Computed values

compound; symmetry; case; theory; result
W2ZnO4; Fd-3m; -1.5% biaxial strain in the (111) plane; r2SCAN; min. optical phonon freq. at Γ (imag. as negative) -408.1 cm⁻¹
Ca3AlO; Pm-3m; -; PBEsol; "min. optical phonon freq. at Γ (imag. as negative) 147.7 cm⁻¹; electron-phonon coupling strength λ 0.357; electronic mean free path ℓ at 300 K 4.667 nm"
HgLiRbF6; P312; -; vdW-DF-C09; min. optical phonon freq. at Γ (imag. as negative) 46.11 cm⁻¹
I2Br; C2; +3% [010] uniaxial strain; rVV10; min. optical phonon freq. at Γ (imag. as negative) 27.48 cm⁻¹